DFT results

CaAl2Si2-type BaCd2As2 (P-3m1), interstitial H, in the growth that favours it most; r²SCAN+rVV10 with HSE06 band edges; formation energy with Fermi level at valence band top (charge +1) 1.09 eV; formation energy with Fermi level at valence band top (charge -1) 2.16 eV
moganite (O<sub>2</sub>Si) (C2/c); r²SCAN with HSE06 band edges (remark: only lower bounds); p type limit above valence band 0.26 eV
UMn2Si2 (I4/mmm), (001) surface, ending in half a plane of U over Si; r2SCAN meta-GGA; surface energy 1.96 J/m²
In<sub>2</sub>O<sub>16</sub>Rb<sub>2</sub>Te<sub>6</sub> (P-1), antimony replacing tellurium (Sb<sub>Te</sub>), 2i, frac. coords. 0.22 0.51 0.92, growth conditions minimizing the defect's E<sub>form</sub>; r²SCAN with HSE06 band edges; formation energy with Fermi level at valence band top (charge +1) 0.03 eV; formation energy with Fermi level at valence band top (charge 0) 1.43 eV; formation energy with Fermi level at valence band top (charge -1) 3.15 eV